Calculated properties

Formula	Symmetry	System	Theory	Remark	Result
reaction Co(tmeda)Cl2* → CoCl2* + tmeda* on Co/Si-terminated CoSi(100) precovered with 20.5 Co per nm²	-	1.56 nm² cell, tmeda: tetramethylethylenediamine	harmonic transition-state theory on RPBE//rev-vdW-DF2	may include the slab's own magnetism; an adsorbed state may be short-lived; it may split as it lands; only an estimate, as no saddle converged; may be too fast, as any rise to the separated fragments isn't counted	log10 of the forward rate constant in s⁻¹ (200 °C) 13.0; log10 of the forward rate constant in s⁻¹ (300 °C) 13.1; log10 of the forward rate constant in s⁻¹ (400 °C) 13.1
zircon-type HfSiO₄	-	V_Hf-P_Si pair, ground-state configuration in each charge state	r2SCAN	not checked against measurements	relaxation volume (charge -3, Fermi level at the valence band top) 7.9 Å³; relaxation volume (charge -3, Fermi level at the conduction band bottom) -4.0 Å³; slope of the formation energy with tensile biaxial strain in the (001) plane (charge -3, Fermi level at the valence band top) -139 meV/%; slope of the formation energy with tensile strain under uniaxial stress along [100] (charge -3, Fermi level at the valence band top, minimum over orientations) -89 meV/%; slope of the formation energy with tensile strain under uniaxial stress along [100] (charge -3, Fermi level at the valence band top, maximum over orientations) -43 meV/%
Ta₄N₃	No. 139	point defect Ruᵢ, vacancy-ordered rock-salt structure	RPBE on r2SCAN geometries	not checked against measurements	solution energy (against bulk Ru) 5.71 eV
C_S defect in freestanding single-layer 2H-WS₂ at −2% biaxial strain	-	-	HSE06	a lower bound, as the guest's own compounds aren't counted; not checked against measurements	formation energy when neutral (W-rich, with C from graphite) 2.62 eV; formation energy when neutral (S-rich, with C from graphite) 3.97 eV